r2SCAN+D3(BJ) predicts that AgInTeSe (space group I212121) has a formation energy of -0.4 eV atom⁻¹.

optPBE-vdW predicts that Ta2Ge3 (space group I4/mmm) has a formation energy of 0.0 eV atom⁻¹.